{"formula": "Pb2MnTiO6", "sg": "I4mm", "case": "double counting: following, bands: pbesol, kelvin: 600, wavelength: 633", "xc": "PBEsol+DMFT at 600 K with no U on the anions", "gap of the paramagnet in DMFT's optics [eV]": 1.6, "reflectance at 633 nm by DMFT [%]": 31, "absorption coefficient at 633 nm by DMFT [per μm]": 6.5, "photon energy at which an insulator's absorption reaches 5 per μm by DMFT [eV]": 1.9, "solar absorptance of an insulator's 200 nm film by DMFT [%]": 40}
{"formula": "MnO2 (manganese oxide)", "sg": "Pbcn, #60", "case": "double counting: following, bands: pbesol, kelvin: 600, wavelength: 633", "observed": "MnO2 (β, P42/mnm): band gap 0.26 eV", "xc": "PBEsol+DMFT at 600 K with no U on the anions", "gap of the paramagnet in DMFT's optics [eV]": 1.2, "reflectance at 633 nm by DMFT [%]": 33, "absorption coefficient at 633 nm by DMFT [per μm]": 17.8, "photon energy at which an insulator's absorption reaches 5 per μm by DMFT [eV]": 1.4, "solar absorptance of a 200 nm film by DMFT [%]": 67}
{"formula": "hematite (Fe2O3)", "case": "double counting: following, bands: pbesol, kelvin: 600, wavelength: 633", "observed": "Fe2O3 (α, corundum type, R-3c): band gap 2.1 eV", "xc": "PBEsol+DMFT at 600 K with no U on the anions", "gap of the paramagnet in DMFT's optics [eV]": 2.7, "reflectance at 633 nm by DMFT [%]": 11, "absorption coefficient at 633 nm by DMFT [per μm]": 0.0, "photon energy at which an insulator's absorption reaches 5 per μm by DMFT [eV]": 3.2, "solar absorptance of an insulator's 200 nm film by DMFT [%]": 7}
{"formula": "MnTiO4 (manganese titanium oxide)", "sg": "Cmmm, #65", "case": "double counting: following, bands: pbesol, kelvin: 600, wavelength: 633", "xc": "PBEsol+DMFT at 600 K with no U on the anions", "gap of the paramagnet in DMFT's optics [eV]": 0.8, "reflectance at 633 nm by DMFT [%]": 31, "absorption coefficient at 633 nm by DMFT [per μm]": 10.5, "photon energy at which an insulator's absorption reaches 5 per μm by DMFT [eV]": 1.8, "solar absorptance of an insulator's 200 nm film by DMFT [%]": 53}
{"formula": "VO (vanadium oxide)", "sg": "Pmmn, #59", "case": "double counting: following, bands: r2scan, kelvin: 600, wavelength: 633", "xc": "r2SCAN+DMFT at 600 K with no U on the anions", "gap of the paramagnet in DMFT's optics [eV]": 2.0}
{"formula": "Mn2PtO6 (manganese platinum oxide)", "sg": "P4_2/mnm, #136", "case": "double counting: following, bands: pbesol, kelvin: 600, wavelength: 633", "xc": "PBEsol+DMFT at 600 K with no U on the anions", "gap of the paramagnet in DMFT's optics [eV]": 0.6, "reflectance at 633 nm by DMFT [%]": 33, "absorption coefficient at 633 nm by DMFT [per μm]": 17.4, "photon energy at which an insulator's absorption reaches 5 per μm by DMFT [eV]": 1.3, "solar absorptance of an insulator's 200 nm film by DMFT [%]": 75}
{"formula": "MgFe2PdO6 (magnesium iron palladium oxide)", "sg": "R3, #146", "case": "double counting: following, bands: pbesol, kelvin: 600, wavelength: 633", "xc": "PBEsol+DMFT at 600 K with no U on the anions", "gap of the paramagnet in DMFT's optics [eV]": 0.9, "reflectance at 633 nm by DMFT [%]": 16, "absorption coefficient at 633 nm by DMFT [per μm]": 17.6, "photon energy at which an insulator's absorption reaches 5 per μm by DMFT [eV]": 0.9, "solar absorptance of a 200 nm film by DMFT [%]": 85}
{"formula": "Nb2VO4 (niobium vanadium oxide)", "sg": "Pnnm, #58", "case": "double counting: following, bands: r2scan, kelvin: 600, wavelength: 633", "xc": "r2SCAN+DMFT at 600 K with no U on the anions", "gap of the paramagnet in DMFT's optics [eV]": 1.4, "reflectance at 633 nm by DMFT [%]": 33, "absorption coefficient at 633 nm by DMFT [per μm]": 13.9, "photon energy at which an insulator's absorption reaches 5 per μm by DMFT [eV]": 1.5, "solar absorptance of an insulator's 200 nm film by DMFT [%]": 60}
{"formula": "MnPtO4 (manganese platinum oxide)", "sg": "P2/c, #13", "case": "double counting: following, bands: pbesol, kelvin: 600, wavelength: 633", "xc": "PBEsol+DMFT at 600 K with no U on the anions", "gap of the paramagnet in DMFT's optics [eV]": 0.7, "reflectance at 633 nm by DMFT [%]": 35, "absorption coefficient at 633 nm by DMFT [per μm]": 22.4, "photon energy at which an insulator's absorption reaches 5 per μm by DMFT [eV]": 1.1, "solar absorptance of an insulator's 200 nm film by DMFT [%]": 81}
{"formula": "NiMn2GeO6", "sg": "R3, #146", "case": "double counting: following, bands: r2scan, kelvin: 600, wavelength: 633", "xc": "r2SCAN+DMFT at 600 K with no U on the anions", "gap of the paramagnet in DMFT's optics [eV]": 1.9, "reflectance at 633 nm by DMFT [%]": 18, "absorption coefficient at 633 nm by DMFT [per μm]": 2.2, "photon energy at which an insulator's absorption reaches 5 per μm by DMFT [eV]": 2.2, "solar absorptance of a 200 nm film by DMFT [%]": 30}
{"formula": "Fe2Pt2O7 (iron platinum oxide)", "sg": "P-1, #2", "case": "double counting: following, bands: pbesol, kelvin: 600, wavelength: 633", "xc": "PBEsol+DMFT at 600 K with no U on the anions", "gap of the paramagnet in DMFT's optics [eV]": 0.8, "reflectance at 633 nm by DMFT [%]": 29, "absorption coefficient at 633 nm by DMFT [per μm]": 15.6, "photon energy at which an insulator's absorption reaches 5 per μm by DMFT [eV]": 1.3, "solar absorptance of a 200 nm film by DMFT [%]": 74}
{"formula": "PbRu2O6 (lead ruthenium oxide)", "sg": "P-31m, #162", "case": "double counting: following, bands: r2scan, kelvin: 600, wavelength: 633", "xc": "r2SCAN+DMFT at 600 K with no U on the anions", "remark": "as a metal, which may be false", "gap of the paramagnet in DMFT's optics [eV]": 0.0, "reflectance at 633 nm by DMFT [%]": 28, "absorption coefficient at 633 nm by DMFT [per μm]": 28.3, "weight of the conductivity under 0.5 eV by DMFT, as a share of the bands' [%]": 105, "solar absorptance of a metal's flat surface by DMFT [%]": 61, "daylight transmittance of a metal's 10 nm film by DMFT [%]": 59}
{"formula": "PbBiNiVO6", "sg": "R3, #146", "case": "double counting: following, bands: r2scan, kelvin: 600, wavelength: 633", "xc": "r2SCAN+DMFT at 600 K with no U on the anions", "gap of the paramagnet in DMFT's optics [eV]": 1.9, "reflectance at 633 nm by DMFT [%]": 33, "absorption coefficient at 633 nm by DMFT [per μm]": 5.8, "photon energy at which an insulator's absorption reaches 5 per μm by DMFT [eV]": 1.9, "solar absorptance of an insulator's 200 nm film by DMFT [%]": 39}
{"formula": "FeO (iron oxide)", "sg": "Ama2, #40", "case": "double counting: following, bands: pbesol, kelvin: 600, wavelength: 633", "xc": "PBEsol+DMFT at 600 K with no U on the anions", "gap of the paramagnet in DMFT's optics [eV]": 0.3, "reflectance at 633 nm by DMFT [%]": 13, "absorption coefficient at 633 nm by DMFT [per μm]": 2.2, "photon energy at which an insulator's absorption reaches 5 per μm by DMFT [eV]": 2.8, "solar absorptance of a 200 nm film by DMFT [%]": 30}
{"formula": "V5O6 (vanadium oxide)", "sg": "P-1, #2", "case": "double counting: following, bands: r2scan, kelvin: 600, wavelength: 633", "xc": "r2SCAN+DMFT at 600 K with no U on the anions", "remark": "as a metal, which may be false", "gap of the paramagnet in DMFT's optics [eV]": 0.0, "reflectance at 633 nm by DMFT [%]": 19, "absorption coefficient at 633 nm by DMFT [per μm]": 17.8, "weight of the conductivity under 0.5 eV by DMFT, as a share of the bands' [%]": 9, "solar absorptance of a metal's flat surface by DMFT [%]": 77, "daylight transmittance of a metal's 10 nm film by DMFT [%]": 71}